AgGeSeS2 (C2/m) / v2-sregTM / density of states N(E) averaged over approximately E_F ± 0.2 eV: 0.605 states/eV per atom
Y2S3 (C2/m) / DFT-r2SCAN / formation energy: -2.43 eV/atom [measured: Y2S3 (P21/m): formation enthalpy -1180 kJ/mol (298 K)]
Mn2IrSn (F-43m) / PET-OMat-S (machine-learned potential) (remark: not the ground state; without LO-TO splitting) / highest-frequency Γ mode without LO–TO splitting: 200 1/cm
Ba₂RuZnO₆ (Fm3̄m, #225), -2% [111] uniaxial strain / v2-sregTM (remark: not the ground state) / magnetic moment per atom: 0.20 μB/atom